First-principles data

r2SCAN predicts that the Sc-Ni-Zn compound Sc6Ni5Zn (space group Cmmm) has a principal EFG component Vzz at the Zn site of -0.56 ×10²¹ V/m², an EFG asymmetry parameter η at the Zn site of 0.34, a Zn quadrupolar coupling constant CQ (absolute value) of 1.66 MHz and a maximum zinc nuclear quadrupole resonance (NQR) frequency of 0.488 MHz.

r2SCAN+rVV10 predicts that CsAg2P2Se6 (space group P-1) has a principal EFG component Vzz at the Cs site of -4.79 ×10²¹ V/m², an EFG asymmetry parameter η at the Cs site of 0.94, a Cs quadrupolar coupling constant CQ (absolute value) of 0.397 MHz, a maximum cesium nuclear quadrupole resonance (NQR) frequency of 0.077 MHz, a principal EFG component Vzz at the Ag site of 6.39 ×10²¹ V/m² and an EFG asymmetry parameter η at the Ag site of 0.98.

r2SCAN predicts that Y3Zn2In4 (space group C2/m) has a principal EFG component Vzz at the Zn site of 4.25 ×10²¹ V/m², an EFG asymmetry parameter η at the Zn site of 0.04, a Zn quadrupolar coupling constant CQ (absolute value) of 12.5 MHz and a maximum zinc nuclear quadrupole resonance (NQR) frequency of 3.76 MHz.

r2SCAN+U+rVV10 predicts that the potassium calcium molybdenum chloride KCaMoCl6 (space group P-31c) has a principal EFG component Vzz at the K site of -0.41 ×10²¹ V/m², an EFG asymmetry parameter η at the K site of 0.00, a K quadrupolar coupling constant CQ (absolute value) of 0.600 MHz, a maximum potassium nuclear quadrupole resonance (NQR) frequency of 0.300 MHz, a principal EFG component Vzz at the Ca site of 0.99 ×10²¹ V/m² and an EFG asymmetry parameter η at the Ca site of 0.00.

r2SCAN predicts that the tantalum nickel phosphide Ta2NiP (space group P2_1/m) has a principal EFG component Vzz at the Ni site of -2.12 ×10²¹ V/m², an EFG asymmetry parameter η at the Ni site of 0.66, a Ni quadrupolar coupling constant CQ (absolute value) of 8.29 MHz, a maximum nickel nuclear quadrupole resonance (NQR) frequency of 4.43 MHz, a principal EFG component Vzz at the P site of 0.90 ×10²¹ V/m² and an EFG asymmetry parameter η at the P site of 0.78.

r2SCAN+rVV10 gives the rubidium potassium barium bromide Rb3K2BaBr6 (space group C2/m) a principal EFG component Vzz at the K site of -0.26 ×10²¹ V/m², an EFG asymmetry parameter η at the K site of 0.22, a K quadrupolar coupling constant CQ (absolute value) of 0.374 MHz, a maximum potassium nuclear quadrupole resonance (NQR) frequency of 0.188 MHz, a principal EFG component Vzz at the Ba site of -1.24 ×10²¹ V/m² and an EFG asymmetry parameter η at the Ba site of 0.38.

r2SCAN predicts that the barium lanthanum zinc germanide BaLaZn2Ge2 (space group P-3m1) has a principal EFG component Vzz at the Ge site of -3.30 ×10²¹ V/m², an EFG asymmetry parameter η at the Ge site of 0.00, a Ge quadrupolar coupling constant CQ (absolute value) of 15.7 MHz and a maximum germanium nuclear quadrupole resonance (NQR) frequency of 2.61 MHz.

r2SCAN gives the La-Ni-Al compound LaNiAl6 (space group P4/mmm) a principal EFG component Vzz at the La site of 7.97 ×10²¹ V/m², an EFG asymmetry parameter η at the La site of 0.00, a La quadrupolar coupling constant CQ (absolute value) of 39.7 MHz, a maximum lanthanum nuclear quadrupole resonance (NQR) frequency of 8.51 MHz, a principal EFG component Vzz at the Ni site of 0.25 ×10²¹ V/m² and an EFG asymmetry parameter η at the Ni site of 0.00.

r2SCAN predicts that Ca3In2Ge3O12 (space group Ia-3d) has a principal EFG component Vzz at the Ca site of -2.38 ×10²¹ V/m², an EFG asymmetry parameter η at the Ca site of 0.20, a Ca quadrupolar coupling constant CQ (absolute value) of 2.35 MHz, a maximum calcium nuclear quadrupole resonance (NQR) frequency of 0.502 MHz, a principal EFG component Vzz at the In site of 1.96 ×10²¹ V/m² and an EFG asymmetry parameter η at the In site of 0.00.

r2SCAN gives the lanthanum aluminum germanide La3AlGe2 (space group Pnma) a principal EFG component Vzz at the Al site of -1.44 ×10²¹ V/m², an EFG asymmetry parameter η at the Al site of 0.11, an Al quadrupolar coupling constant CQ (absolute value) of 5.11 MHz and a maximum aluminum nuclear quadrupole resonance (NQR) frequency of 1.53 MHz.

r2SCAN+rVV10 predicts that C18H22N2O10 (space group P-1) has a principal EFG component Vzz at the N site of -6.43 ×10²¹ V/m², an EFG asymmetry parameter η at the N site of 0.28, a N quadrupolar coupling constant CQ (absolute value) of 3.18 MHz and a maximum nitrogen nuclear quadrupole resonance (NQR) frequency of 2.61 MHz.

r2SCAN predicts that Y6Se5S (space group C2/m) has a principal EFG component Vzz at the S site of 0.22 ×10²¹ V/m², an EFG asymmetry parameter η at the S site of 0.51, a S quadrupolar coupling constant CQ (absolute value) of 0.370 MHz and a maximum sulfur nuclear quadrupole resonance (NQR) frequency of 0.193 MHz.

r2SCAN gives the V-W-Ru compound V4WRu3 (space group Pmmm) a principal EFG component Vzz at the W site of -17.8 ×10²¹ V/m² and an EFG asymmetry parameter η at the W site of 0.24.

r2SCAN predicts that Zr6CBi (space group R-3) has a principal EFG component Vzz at the Zr site of -9.28 ×10²¹ V/m², an EFG asymmetry parameter η at the Zr site of 0.94, a Zr quadrupolar coupling constant CQ (absolute value) of 39.5 MHz, a maximum zirconium nuclear quadrupole resonance (NQR) frequency of 10.5 MHz, a principal EFG component Vzz at the C site of 0.78 ×10²¹ V/m² and an EFG asymmetry parameter η at the C site of 0.00.

r2SCAN predicts that ZrMnGa5 (space group P4/mmm) has a principal EFG component Vzz at the Zr site of -2.91 ×10²¹ V/m², an EFG asymmetry parameter η at the Zr site of 0.00, a Zr quadrupolar coupling constant CQ (absolute value) of 12.4 MHz, a maximum zirconium nuclear quadrupole resonance (NQR) frequency of 3.72 MHz, a principal EFG component Vzz at the Mn site of 1.94 ×10²¹ V/m² and an EFG asymmetry parameter η at the Mn site of 0.00.

r2SCAN predicts that the lithium bismuth magnesium fluoride LiBiMgF6 (space group P-31c) has a principal EFG component Vzz at the F site of 5.59 ×10²¹ V/m² and an EFG asymmetry parameter η at the F site of 0.52.